First-principles data

| Crystal | Symmetry | Case | Theory | Remark | Result |
|---|---|---|---|---|---|
| gaseous AlC12H27O3 in the saturated vapor over solid Al2(OtBu)6 | - | molecular crystal, space group P-1, 1 formula unit per primitive cell, hypothetical packing copied from the In analogue, an ordered model of a disordered crystal | PBE0-D4//rev-vdW-DF2 | the same calculation in rev-vdW-DF2 missed its lab check on differences between like compounds; melting and decomposition are ignored; this method overstates metal-organics' vapor pressures, on average over tenfold | mole fraction at T(P_vap = 1 Torr) 4.4e-14 |
| alpha-quartz SiO2 | - | complex of a B-for-Si substitution and an Al-for-Si substitution, charge -1, spin 1/2, about C1 symmetry, nucleus: B with 4 O at 1.43 to 1.53 Å, part of the defect, 1.53 Å from the atom with the most spin | HSE06 | HSE06, which gave the structure, may spread the hole too far; in a test radical the isotropic part was over 25% off the all-electron value | boron-11 hyperfine tensor eigenvalue closest to zero -9.93 MHz; intermediate-magnitude principal value of A(¹¹B) -18.7 MHz; boron-11 HFC principal value (largest in magnitude) -20.6 MHz; core spin-polarisation contribution to the ¹¹B Fermi contact term 1.86 MHz |
| SiH(NMe2)3 adsorbed on bare cubic TaN(100), distorted | - | coverage 0.65 per nm², intact | r²SCAN+rVV10 | the thin slab distorts; the surface is metastable, as it has a lower form | min. d(N–Ta), adsorbate N to surface Ta 2.28 angstrom; min. d(H–Ta), adsorbate H to surface Ta 2.05 angstrom; min. d(Si–N), adsorbate Si to surface N 1.79 angstrom; largest Δr(Si–N) upon adsorption 0.268 angstrom; largest Δr(Si–H) upon adsorption 0.067 angstrom; largest Δr(C–N) upon adsorption 0.031 angstrom |
| amorphous InGaZnO4 of low density (4.75 g/cm³) | - | Ga atom (bonded to 5 O at 1.87 to 2.04 Å), defect-free, quenched sample 1 | r²SCAN with semicore states | such values missed their lab check; a learned potential made the glass | nuclear quadrupole coupling constant C_Q of ⁷¹Ga 6.7 MHz |
| antipolar o-Hf0.5Zr0.5O2 (Pbca) with Ti substituted at 12.5% of the cation sites | - | stress-free, one quasi-random Hf14Zr14Ti4O64 cell | HSE06 on r²SCAN+rVV10 geometries | not checked against measurements | highest occupied state relative to that of the ferroelectric Pca2_1 phase (anion alignment) -0.10 eV; lowest unoccupied level relative to that of the polar Pca21 phase, aligned at the anions -0.11 eV |
| amorphous InGaZnO_x (In/Ga/Zn molar ratio 10/1/1) | - | In atom (bonded to 5 O; 2.85 Å from the defect) at interstitial H (charge -1; as a hydroxyl; nearest metals In at 2.5 Å, In at 2.8 Å, In at 2.8 Å, Ga at 2.8 Å and Zn at 2.9 Å) | r2SCAN | such values missed their lab check, which had only other elements; a learned potential made the glass; it may ionize in a larger cell; metals trap two of the electrons, and in HSE06 such forms are almost never as stable as charge +1; includes a lasting rearrangement of the glass | QCC C_Q for In-115 256 MHz; EFG tensor asymmetry 0.48 |
| gaseous NbS2 | - | name: niobium disulfide | binary-encounter-Bethe (BEB) theory on Hartree-Fock orbitals with an ωB97M-V threshold | not checked against measurements; Hartree-Fock's electronic state may differ from DFT's | total electron ionization cross section at 8 eV 0.00616 Å²; total electron ionization cross section at 10 eV 0.473 Å²; total electron ionization cross section at 12 eV 1.78 Å²; total electron ionization cross section at 15 eV 4.44 Å²; total electron ionization cross section at 20 eV 7.68 Å²; total electron ionization cross section at 30 eV 11.2 Å² |
| decomposition of surface-bound Si2H6 to surface-bound SiH3SiH2 and H on Mo(110) with 4.5 coadsorbed N(CH3)2 per nm² | - | 1.12 nm² cell | harmonic transition-state theory on RPBE//rev-vdW-DF2 | the saddle is mainly another motion than the bond's breaking | log10 of the reactive sticking probability at 300 °C, assuming no blocking by the layer -20.9 |
| aqueous equilibrium [Ge(OH)5]⁻ + C6H8O7 ⇌ [Ge(C6H5O7)(OH)2(H2O)]⁻ + 2 H2O | - | ligand, in any protonation state: citrate | r²SCAN-D4/SMD//B3LYP-D4 with 12 explicit outer waters | not checked against measurements, and ωB97M-V/SMD's mean absolute error on binding constants is 1.8 log units | log K value for the reaction at 25 °C 11.3 |
| amorphous InGaZnO_x (In/Ga/Zn molar ratio 3/1/2) | - | O atom (bonded to 3 In and 1 Zn; 3.40 Å from the defect) at interstitial H (charge +1; as a hydroxyl; nearest metals In at 2.6 Å, In at 2.7 Å, In at 2.8 Å, Ga at 2.8 Å and In at 2.9 Å) | r2SCAN | not checked against measurements; a learned potential made the glass; without the cell's charged background, about 0.2 eV higher per unit of positive charge; with the core hole its sign may differ | initial-state O 1s core-level binding energy shift relative to the O average in the defect-free film 0.06 eV; O 1s BE shift (initial state only, same atom, defective minus pristine) 0.29 eV |
| dissociative attachment process e + WFCl → Cl + WF⁻ in the gas phase | - | - | ωB97M-V//ωB97X-D3(BJ) | not checked against measurements; a ground state's spin is unsure | thermochemical threshold E_th(0 K) 3.70 eV |
| ZrN | Fm-3m | Zn migration by the vacancy mechanism, on N's site, paired with a vacancy of N | RPBE on r²SCAN geometries | not checked against measurements | vacancy–solute binding energy, positive for attraction 0.15 eV |
| gas-phase reaction [SrCl2]2 → 2 SrCl2 | - | - | ωB97M(2)//PBE0-D3(BJ) | not checked against measurements | reaction enthalpy for dissociation at 298 K 240.7 kJ/mol |
| reaction [Cu(H2O)6]²⁺ + C5H7NO4²⁻ ⇌ [Cu(C5H7NO4)(H2O)3] + 3 H2O in aqueous solution | - | ligand, in any protonation state: L-glutamate | r²SCAN-D4/SMD//B3LYP-D4 with 12 explicit outer waters | the same calculation in ωB97M-V/SMD missed its lab check; the method's mean absolute error on like measurements is 1.9 log units | log K for binding at 25 °C 11.9 |
| a-In-Ga-O (cation ratio In:Ga = 1:5) | - | Ga atom (neighbours O at 1.88, 1.94, 1.95 and 2.31 Å; nearest metal In at 2.93 Å; 1.95 Å from the defect) with the most spin in its sphere at an O vacancy holding one H (charge 0; as H on metal; the missing O was bonded to 1 In and 2 Ga; nearest metals Ga at 1.9 Å, In at 2.1 Å, Ga at 2.1 Å, Ga at 3.1 Å and Ga at 3.6 Å) | LAK on r²SCAN geometries | not checked against measurements; a learned potential made the glass; the isotropic part lacks core polarization; this form is never the stable one in HSE06 | a_iso for ⁶⁹Ga 2347 MHz; smallest-magnitude principal value of the ⁶⁹Ga hyperfine tensor 2285 MHz; principal value of A(⁶⁹Ga) with the second-largest magnitude 2287 MHz; principal value of A(⁶⁹Ga) with the largest magnitude 2470 MHz |
| Cu | Fm-3m | F interstitial, most stable site, F taken from HF with release of H2 | PBEsol on rescaled r²SCAN geometries | not checked against measurements | energy of solution ΔE_sol (ZPE not included) 3.44 eV; zero-point-corrected dissolution energy (zero-point term from r²SCAN) 3.39 eV |
| gaseous AlMe2(dmp) | - | name: (3-dimethylaminopropyl)dimethylaluminium | ωB97M-V//ωB97X-D3(BJ) | - | C 2p character of the orbital vacated on vertical ionization 74 %; Al 3p character of the orbital vacated on vertical ionization 10 %; H 1s character of the orbital vacated on vertical ionization 8 %; C 2s character of the orbital vacated on vertical ionization 5 %; hole-orbital RMS radius (vertical ionisation) 1.9 angstrom |
| aminated monoclinic HfO2 (001), bearing 3.8 bridging NH2 per nm² and 3.8 bridging OH per nm² | - | etch step *Hf + *OH + HF(g) → *Hf-F + H2O(g) (HF turning OH into H2O), 1.06 nm² cell | r²SCAN+rVV10 | the surface is metastable, as it has a lower form | Hf-F separation at the saddle point (bond formed in the reaction) 2.38 angstrom; O-H separation at the saddle point (bond formed in the reaction) 1.23 angstrom; r(F-H) at the TS, bond broken 1.11 angstrom; O-Hf distance at the transition state, a bond that the reaction breaks, shorter of two 2.15 angstrom; O-Hf distance at the transition state, a bond that the reaction breaks, longer of two 2.39 angstrom; lower bound on the imaginary-mode wavenumber of the transition state 143 cm⁻¹ |
| amorphous InGaZnO_x (In/Ga/Zn molar ratio 2/1/1) | - | Zn atom (bonded to 4 O; 3.94 Å from the defect) at an O vacancy holding two H (charge 0; as two H on metals; the missing O was bonded to 4 In; nearest metals In at 1.9 Å, In at 2.4 Å, In at 2.6 Å, In at 3.5 Å and In at 3.6 Å) | r2SCAN | not checked against measurements; a learned potential made the glass; includes a lasting rearrangement of the glass; with the core hole its sign may differ | initial-state Zn 1s core-level binding energy shift relative to the Zn average in the defect-free film -0.27 eV; Zn 1s BE shift (initial state only, same atom, defective minus pristine) 0.22 eV |
| CH3CN* → CH3C* + N* on Al/Ni-terminated NiAl(110) | - | - | rev-vdW-DF2 | this method missed its lab check | activation energy (E_a) relative to the adsorbed reactant state 1.52 eV; TS energy vs. gas-phase reactant 0.40 eV |
| gas-phase reaction CrO2(NEtMe)2 → CrO2(NEtMe) + NEtMe | - | - | PBE0-D3(BJ) | - | reactant Cr-N distance to the leaving group 1.801 angstrom; total Mayer-Wiberg bond order to the leaving ligand 0.92; compliance-based force constant of the bond that breaks 380 N/m; QTAIM charge of the leaving ligand in the reactant -0.27 e; electronic dissociation energy to frozen fragments 269 kJ/mol |
| wurtzite-phase AlN in which arsenic occupies 8.33% of the anion positions | - | stress-free, Al48N44As4 cell | LDA | the same calculation in r2SCAN+rVV10 missed its lab check | optical dielectric constant normal to the c-axis 5.03; electronic dielectric constant along [0001] 5.42 |
| AlFI2* → AlI2* + F* on Al/Ir-terminated IrAl(110) | - | - | r²SCAN+rVV10//rev-vdW-DF2 | the same calculation in rev-vdW-DF2 missed its lab check; further bonds break past the saddle | activation energy (E_a) relative to the adsorbed reactant state 1.64 eV; TS energy vs. gas-phase reactant -1.88 eV |
| CoSi | P213 | free-standing 1.1 nm thick (100) film, 20 atomic layers, both faces Co/Si-terminated and cut 0.87 Å above the next Co/Si layer, with 5.2 H atoms/nm² adsorbed in an ordered layer on the top face | RPBE on rescaled r²SCAN geometries | this method missed its lab check on elements' work functions | average work function of the top and bottom surfaces 4.46 eV |